Computed values

Task: estimate the RPBE result for a lone Au adatom at a square-microfaceted A step on Cu(111) (remark: the same calculation in r2SCAN+rVV10 missed its lab check on metal adatoms).
Answer: energy change on adsorbing a free atom at the step's foot (negative if bound) -2.867 eV

Q: What does RPBE give for an isolated Rh adatom at an In-alloyed B-type step edge on Rh(111) (In in alternate edge sites) (remark: the same calculation in r2SCAN+rVV10 missed its lab check on metal adatoms; the adatom is metastable, as it's lower once it enters or rearranges the surface; the added element's arrangement is assumed)?
A: The energy change on adsorbing a free atom at the step's foot (negative if bound) is -4.359 eV.